N6Re2WZr [Amm2] was studied in r2SCAN, where its average volume per atom equals 11.5 A^3/atom. La2Si2As2P3H [P21] was studied in r2SCAN, where its average volume per atom equals 21.4 A^3/atom. CoFe3Ni2 [P-3m1] was studied in r2SCAN, where its average volume per atom equals 11.4 A^3/atom. Within r2SCAN, La8Al2W14O51 [P-3] is found to have an average volume per atom of 13.0 A^3/atom.